Simulation summary

At the RPBE//rev-vdW-DF2 level, the surface step NH2* + O* → NH* + OH* on the Sc/Si-terminated (010) surface of ScSi, indexed with axes c < a < b shows an activation barrier from the separately adsorbed reactants of 1.25 eV.

According to r2SCAN + transition-state theory, interstitial H in amorphous In-Ga-Zn oxide (In:Ga:Zn = 4:1:1) (mean over sites) (remark: a learned potential made the glass; not checked against measurements) has a log10 of the lowest-barrier hop's rate per second (charge +1, the proton moves to another O, at 100 °C) of 6.3 and a log10 of the lowest-barrier hop's rate per second (charge +1, the proton moves to another O, at 250 °C) of 8.2.

At the r2SCAN with HSE06 band edges level, substitutional Y on the Ti site in rhombohedral barium titanate (R3m) (remark: a further charge may be stable; this method missed its lab check) shows a highest stable charge of 1 e and a lowest stable charge of -1 e.

According to hybrid DFT (HSE06), substitutional Zn on the Ga site next to substitutional In on the Ga site in α-gallium nitride (charge 0, spin 1/2, about Cs symmetry, nucleus: N with 3 Ga at 1.94 to 1.95 Å and 1 Zn at 2.13 Å, with the most spin) has an isotropic ¹⁴N hyperfine coupling a of 19.5 MHz, an axial ¹⁴N hyperfine coupling b (A∥ = a + 2b) of 22.4 MHz, a quadrupole coupling eQVzz/h of ¹⁴N of 3.00 MHz, a field-gradient asymmetry η of 0.01, a net spin on the atom (in its Voronoi cell) of 0.457 electrons and a net s spin on the atom (in its PAW sphere) of 0.013 electrons.

According to LAK on r2SCAN geometries, an O atom (bonded to 2 Ga and 1 Zn; 3.47 Å from the defect) at interstitial H (charge -1; as a hydroxyl; nearest metals Ga at 2.4 Å, Ga at 2.4 Å, Ga at 2.6 Å, Ga at 2.9 Å and Ga at 3.0 Å) in amorphous Ga-Zn oxide (Ga:Zn = 2:1) (remark: such values missed their lab check; a learned potential made the glass; metals trap two of the electrons; includes a lasting rearrangement of the glass) has a quadrupole coupling C_Q of ¹⁷O of 4.88 MHz.

At the PBE0-D3(BJ)//ωB97X-D3(BJ) level, the reactant complex of the gas-phase protolysis Ti(N(CH3)2)2Cl2 + CH3OH → Ti(N(CH3)2)2(CH3O)Cl + HCl (singlet) (remark: not checked against measurements) shows an enthalpy at 298 K relative to the separated reactants of -35.5 kJ/mol.

According to r2SCAN+rVV10, the planar-constrained layered hexagonal phase of AlN with 8.33% of the cations replaced by Ti and 8.33% of the anions by C (stress-free, one quasi-random Al44Ti4C4N44 cell) has a volume per cation site of 19.85 Å³ and a c/a ratio of 1.257.

At the HSE06 on r2SCAN geometries level, GaSb (gallium antimonide) (F-43m) (in tension along [210], other stresses relaxed) (remark: on a coarse k-mesh that may miss the band edges) shows a band gap (at r2SCAN's highest stress) of 0.00 eV.

At the r2SCAN ΔSCF on HSE06 geometries level, an O atom (bonded to 3 Si at 1.75 to 1.76 Å; 4.2 Å from the defect's centre; 3.1 Å into the amorphous SiO2 from the interface at the Si face (0001) of 4H-SiC) at an O vacancy (charge +2; 5.4 Å into the amorphous SiO2 from the interface at the C face (000-1) of 4H-SiC) in a stack of nitrided SiO2 on the 4H-SiC{0001} faces (remark: atoms' shifts narrowly missed their lab check; one small model of the interface; not converged with the cell's size) shows a core-level O 1s binding-energy shift (relative to the same atom without the defect) of 2.65 eV.

According to harmonic transition-state theory on rev-vdW-DF2, the reaction Ru(dmpd)2* → Ru(CH3C(CH)CHC(CH2)CH3)(dmpd)* + H* on Ru(0001) precovered with 3.8 NH per nm² (1.59 nm² cell, dmpd: 2,4-dimethylpentadienyl) (remark: this method missed its lab check on clean surfaces' barriers; may be too fast, as any rise to the separated fragments isn't counted) has a log10 of the forward rate constant in s⁻¹ (200 °C) of 13.0, a log10 of the forward rate constant in s⁻¹ (300 °C) of 13.1 and a log10 of the forward rate constant in s⁻¹ (400 °C) of 13.1.

At the r2SCAN+rVV10//rev-vdW-DF2 level, HCOOH(ads) → HCOO(ads) + H(ads) on Rh(211) at a CH2CHCH2 precoverage of 2.8 nm⁻² (1.07 nm² cell) (remark: the same calculation in rev-vdW-DF2 missed its lab check on clean surfaces' barriers; any barrier to entering the layer is left out; the slab's lower magnetic state isn't used) shows an energy of the transition state relative to the gas-phase reactant of -0.53 eV.

According to HSE06 on r2SCAN geometries, ZnO:Ti (P63mc, [Ti] = 2.6×10²¹ cm⁻³, 6.25% of Zn sites) (periodic array of neutral dopants, at the undoped r2SCAN lattice, site symmetry m, no spin-orbit coupling) (remark: not checked against measurements) has a calculated band gap of the undoped host of 2.514 eV.

At the RPBE level, a single Ru adatom at a close-packed step of Pd(100) (remark: the same calculation in r2SCAN+rVV10 missed its lab check on barriers; the adatom is metastable, as it's lower once it enters or rearranges the surface; the slab's magnetism may be an artefact) shows a hopping barrier on the upper terrace of 1.024 eV, a hopping barrier along the step's foot of 0.632 eV, a barrier for descending the step by a hop, from its upper edge of 1.273 eV, a Ehrlich-Schwoebel barrier by a hop (descent saddle less terrace saddle) of 0.339 eV, a barrier for descending the step by exchange, from its upper edge of 0.319 eV and a Ehrlich-Schwoebel barrier by exchange (descent saddle less terrace saddle) of -0.616 eV.

At the RPBE on r2SCAN+rVV10 geometries level, 1T-PtSe2 monolayer, free-standing, with adjacent upper-face and lower-face Se vacancies at minimum separation and one Re atom (remark: not checked against measurements; may not be converged; a trap on the path costs more to leave) shows a barrier to pass through the sheet from where it lands of 0.59 eV.

At the HSE06-D3//r2SCAN+rVV10 level, SiMe3(NHSiMe3) adsorbed on chlorinated monoclinic HfO2(-111), with 2.3 terminal Cl and 6.9 bridging Cl per nm² (coverage 0.76 per nm², intact) (remark: not checked against measurements) shows an adsorption energy (negative if bound) of -0.78 eV.

At the TASK on r2SCAN geometries level, bulk CdTe (F-43m) in which 3.12% of the cadmium sites are occupied by sodium (impurity density 4.5×10²⁰ cm⁻³) (periodic array of neutral dopants, at the undoped r2SCAN+rVV10 lattice, no spin-orbit coupling) (remark: not checked against measurements) shows a Fermi level below the valence band edge (undoped host with as many holes in jellium) of 0.127 eV.

According to rev-vdW-DF2, gaseous Pt(C10H5F7NO)2 (C10H5F7NO has SMILES [O-]C(=Cc1ccccn1)C(F)(F)C(F)(F)C(F)(F)F) (from the crystal with space group P21/c, 2 formula units per primitive cell, hypothetical packing copied from the Pd analogue) has a lowest harmonic wavenumber of 11 cm-1.

At the HSE06 on r2SCAN geometries level, chlorine-doped cubic ZnS (space group F-43m), 3.12% S-site substitution, 8.0×10²⁰ cm⁻³ (periodic array of neutral dopants, at the undoped r2SCAN lattice, no spin-orbit coupling) (remark: not checked against measurements) shows a band velocity relative to the undoped band's (corrected for the array's band folding, at the Fermi surface) of 0.99, a spectral weight kept by the unfolded band (at the Fermi surface) of 93 %, a share of the band on Cl (at the Fermi surface) of 3.3 % and a share of the band on the replaced atom before doping (at the Fermi surface) of 1.8 %.

According to RPBE on rescaled r2SCAN geometries, C bound to the Si vacancy in TiSi2 (titanium disilicide) (Cmcm) (the lowest of the inequivalent Si sites) (remark: not checked against measurements) has a log10 of the vacancies per host atom needed to trap half of the C (100 °C) of -15.0, a log10 of the vacancies per host atom needed to trap half of the C (400 °C) of -8.8 and a log10 of the vacancies per host atom needed to trap half of the C (800 °C) of -5.9.

At the hybrid DFT (HSE06) level, an interstitial H atom next to substitutional Na on the Cu site in Cu2O (cuprous oxide) (Pn-3m) (in its lowest form at each charge) (remark: energies and stresses disagree on it; not checked against measurements) shows a pressure coefficient of the transition level's height above the valence band (+1/0) of -9 meV/GPa and a pressure coefficient of the transition level's depth below the conduction band (+1/0) of 32 meV/GPa.

At the DFT (PBEsol) level, wurtzite BeO with Zn on 50% of the cation sites (stress-free, one quasi-random Be24Zn24O48 cell, uniform polarization reversal through the layered hexagonal structure) (remark: not checked against measurements) shows a switching barrier of 241.7 meV per formula unit and an energy of the reversed state relative to the start, with the dopants left in place of 8.0 meV per formula unit.

According to r2SCAN with semicore states, an O atom (bonded to 3 Ga at 1.81 to 1.89 Å) in amorphous In-Ga oxide (In:Ga = 1:5) (defect-free, quenched sample 3) (remark: such values missed their lab check; a learned potential made the glass) has a quadrupole coupling C_Q of ¹⁷O of 5.78 MHz.

At the HSE06 ΔSCF on r2SCAN geometries level, an O atom (neighbours In at 2.08 Å (which has 5 O), In at 2.21 Å (5 O), Zn at 2.22 Å (6 O), In at 2.40 Å (5 O)) in amorphous In-Ga-Zn-O (In:Ga:Zn = 5:1:6) (defect-free, quenched sample 7) (remark: not checked against measurements; a learned potential made the glass) shows a core-level O 1s binding-energy shift (relative to its element's mean in the defect-free film) of -0.16 eV.

According to harmonic transition-state theory on r2SCAN+rVV10//rev-vdW-DF2, the bond scission of adsorbed CF3C(O)O that gives CF3CO* and O* on iridium (100) (remark: the same calculation in rev-vdW-DF2 missed its lab check on barriers) has a log10 of the forward rate constant in s⁻¹ (200 °C) of 7.5, a log10 of the forward rate constant in s⁻¹ (300 °C) of 8.4, a log10 of the forward rate constant in s⁻¹ (400 °C) of 9.0 and a log10 of the backward rate constant in s⁻¹ (300 °C, per site at unit coverages) of 5.9.